Calculated properties

Task: estimate the rev-vdW-DF2 with HSE06 band edges result for Bi on Ga's site in luzonite Ga3AlAs4 [P-43m] (an ordered alloy, with the pure elements as reservoirs) (remark: not checked against measurements).
Answer: defect formation energy at mid-gap 2.38 eV and equilibrium charge state for a mid-gap Fermi level 0.00 e

Task: estimate the HSE06 hybrid DFT result for substitutional platinum on the zirconium site (Pt_Zr) in HfZrO4 (HZO) [P-1, #2] (ordered alloy, elemental reference states for all atomic chemical potentials) (remark: a hybrid suits this metal reservoir poorly; not checked against measurements).
Answer: defect formation energy at mid-gap 10.44 eV, equilibrium charge state for a mid-gap Fermi level 0.00 e, defect formation energy at the valence band maximum (q = +2) 9.28 eV, defect formation energy at the valence band maximum (q = +1) 9.60 eV, defect formation energy at the valence band maximum (q = 0) 10.44 eV and defect formation energy at the valence band maximum (q = -2) 16.35 eV

Q: What does HSE06 hybrid DFT give for Gd on Zn's site in Zn4SeS3 [P-43m] (an ordered alloy, with the pure elements as reservoirs) (remark: the guest's 4f shell is frozen; not checked against measurements)?
A: The defect formation energy at mid-gap is -1.63 eV, the equilibrium charge state for a mid-gap Fermi level is 1 e and the defect formation energy at the valence band maximum (q = +1) is -3.15 eV.

Q: What does r2SCAN with HSE06 band edges give for substitutional gold on the aluminum site (Au_Al) in Al3 As4 In1 [P-43m, #215] (ordered alloy, elemental reference states for all atomic chemical potentials) (remark: not checked against measurements)?
A: The defect formation energy at mid-gap is 2.52 eV and the equilibrium charge state for a mid-gap Fermi level is -1 e.

Task: estimate the rev-vdW-DF2 with HSE06 band edges result for Re on Pb's site in PbZrO3 [Pbam] (on the 4h site with 8 O neighbours at a mean 2.73 Å, with the pure elements as reservoirs) (remark: not checked against measurements).
Answer: defect formation energy at mid-gap 2.70 eV and equilibrium charge state for a mid-gap Fermi level 3 e

Q: What does rev-vdW-DF2 with HSE06 band edges give for Ir on Mg's site in MgZn7Se8 [F-43m] (an ordered alloy, with the pure elements as reservoirs) (remark: not checked against measurements)?
A: The defect formation energy at mid-gap is 4.83 eV and the equilibrium charge state for a mid-gap Fermi level is 0.00 e.

Q: What does r2SCAN+rVV10 with HSE06 band edges give for substitutional bismuth on the lead site (Bi_Pb) in B1 lead sulphide (Δμ_i = 0 for all elements, relative to the elemental phases) (remark: not checked against measurements)?
A: The defect formation energy at mid-gap is 0.60 eV and the equilibrium charge state for a mid-gap Fermi level is 1 e.

Q: What does r2SCAN+rVV10 with HSE06 band edges give for Gd on Mo's site in 2H-MoTe2 [P63/mmc] (with the pure elements as reservoirs) (remark: the guest's 4f shell is frozen; not checked against measurements)?
A: The defect formation energy at mid-gap is -0.80 eV and the equilibrium charge state for a mid-gap Fermi level is -1 e.

Q: What does r2SCAN with HSE06 band edges give for interstitial B in InAl3P4 [P-43m] (an ordered alloy, in the growth that favours it most, with chemical potentials relative to the elements of -0.25 eV for B) (remark: a lower state may be missing; not checked against measurements)?
A: The defect formation energy at mid-gap is 3.70 eV.

Q: What does HSE06 hybrid DFT give for the carbon interstitial (C_i) in Al4 As1 Sb3 [P-43m, #215] (ordered alloy, elemental reference states for all atomic chemical potentials) (remark: a lower state may be missing; not checked against measurements)?
A: The defect formation energy at mid-gap is 4.16 eV, the equilibrium charge state for a mid-gap Fermi level is 0.00 e, the defect formation energy at the valence band maximum (q = +1) is 3.88 eV, the defect formation energy at the valence band maximum (q = 0) is 4.16 eV, the defect formation energy at the valence band maximum (q = -1) is 5.02 eV and the defect formation energy at the valence band maximum (q = -2) is 6.13 eV.

Q: What does rev-vdW-DF2 with HSE06 band edges give for substitutional potassium on the molybdenum site (K_Mo) in 2H-molybdenum diselenide (Δμ_i = 0 for all elements, relative to the elemental phases) (remark: not checked against measurements)?
A: The defect formation energy at mid-gap is 5.93 eV and the equilibrium charge state for a mid-gap Fermi level is -1 e.

Q: What does r2SCAN with HSE06 band edges give for substitutional nitrogen on the oxygen site (N_O) in Aurivillius-phase SBT [Cmc2_1, #36] (at the 8b Wyckoff position, CN = 1 (Ta), d_avg = 1.89 Å, growth conditions most favourable for incorporation, Δμ(N) = -1.03 eV, Δμ(O) = -2.25 eV, zero = pure element) (remark: not checked against measurements)?
A: The defect formation energy at mid-gap is 3.24 eV.

Task: estimate the r2SCAN+rVV10 with HSE06 band edges result for Hf on Sb's site in stibnite Sb2S3 [Pnma] (on the 4c site with 5 S neighbours at a mean 2.70 Å, with the pure elements as reservoirs) (remark: not checked against measurements).
Answer: defect formation energy at mid-gap -3.72 eV and equilibrium charge state for a mid-gap Fermi level 1 e

Task: estimate the HSE06 hybrid DFT result for substitutional bismuth on the arsenic site (Bi_As) in monoclinic arsenic(III) telluride (Wyckoff letter i, multiplicity 4, first shell of 3 Te, mean neighbour distance 2.67 Å, atoms exchanged with the pure elements) (remark: not checked against measurements).
Answer: defect formation energy at mid-gap -0.52 eV, equilibrium charge state for a mid-gap Fermi level 0.00 e and defect formation energy at the valence band maximum (q = 0) -0.52 eV

Task: estimate the r2SCAN with HSE06 band edges result for Ru on Al's site in Al8SbAs7 [F-43m] (an ordered alloy, on the 16e site with 3 As + 1 Sb neighbours at a mean 2.49 Å, with the pure elements as reservoirs) (remark: not checked against measurements).
Answer: defect formation energy at mid-gap 2.61 eV and equilibrium charge state for a mid-gap Fermi level 1 e

Task: estimate the HSE06 hybrid DFT result for the fluorine interstitial (F_i) in Al2 As1 Sb1 [P-4m2, #115] (ordered alloy, elemental reference states for all atomic chemical potentials) (remark: a lower state may be missing; not checked against measurements).
Answer: defect formation energy at mid-gap -3.11 eV, equilibrium charge state for a mid-gap Fermi level -1 e, defect formation energy at the valence band maximum (q = +1) -2.87 eV and defect formation energy at the valence band maximum (q = -1) -2.44 eV

Task: estimate the rev-vdW-DF2 with HSE06 band edges result for interstitial B in Si2CN4 [Aea2] (with the pure elements as reservoirs) (remark: a lower state may be missing; not checked against measurements).
Answer: defect formation energy at mid-gap 2.03 eV and equilibrium charge state for a mid-gap Fermi level 1 e

Task: estimate the rev-vdW-DF2 with HSE06 band edges result for substitutional cadmium on the indium site (Cd_In) in zinc-blende indium(III) antimonide (Δμ_i = 0 for all elements, relative to the elemental phases) (remark: an unsure finite-size correction; not checked against measurements).
Answer: defect formation energy at mid-gap 0.47 eV and equilibrium charge state for a mid-gap Fermi level -1 e

Task: estimate the rev-vdW-DF2 with HSE06 band edges result for the boron interstitial (B_i) in Mg1 Se4 Zn3 [P-43m, #215] (ordered alloy, elemental reference states for all atomic chemical potentials) (remark: a lower state may be missing; not checked against measurements).
Answer: defect formation energy at mid-gap 3.58 eV and equilibrium charge state for a mid-gap Fermi level 1 e

Q: What does rev-vdW-DF2 with HSE06 band edges give for substitutional calcium on the germanium site (Ca_Ge) in alpha-germanium monoselenide [Pnma, #62] (Δμ_i = 0 for all elements, relative to the elemental phases) (remark: not checked against measurements)?
A: The defect formation energy at mid-gap is -3.05 eV and the equilibrium charge state for a mid-gap Fermi level is 0.00 e.

Q: What does rev-vdW-DF2 with HSE06 band edges give for substitutional sodium on the silicon site (Na_Si) in zircon-type hafnium orthosilicate (Δμ_i = 0 for all elements, relative to the elemental phases) (remark: not converged with the cell's size; an unsure finite-size correction; not checked against measurements)?
A: The defect formation energy at mid-gap is 8.21 eV and the equilibrium charge state for a mid-gap Fermi level is -3 e.

Task: estimate the rev-vdW-DF2 with HSE06 band edges result for interstitial As in InAlP2 [P-4m2] (with the pure elements as reservoirs) (remark: a lower state may be missing; not checked against measurements).
Answer: defect formation energy at mid-gap 3.12 eV and equilibrium charge state for a mid-gap Fermi level 0.00 e

Q: What does rev-vdW-DF2 with HSE06 band edges give for K on Cd's site in zinc-blende CdTe [F-43m] (with the pure elements as reservoirs) (remark: not checked against measurements)?
A: The defect formation energy at mid-gap is 0.26 eV and the equilibrium charge state for a mid-gap Fermi level is -1 e.

Task: estimate the r2SCAN with HSE06 band edges result for substitutional hafnium on the zinc site (Hf_Zn) in sphalerite (zinc(II) sulfide) (Δμ_i = 0 for all elements, relative to the elemental phases) (remark: not checked against measurements).
Answer: defect formation energy at mid-gap 0.00 eV and equilibrium charge state for a mid-gap Fermi level 2 e